Simulation summary

rhombohedral ZnSb2Se (R3m) by r²SCAN+D3(BJ) (remark: doubtful: the gap is so narrow that the bands may be inverted) → me* 0.23 m_0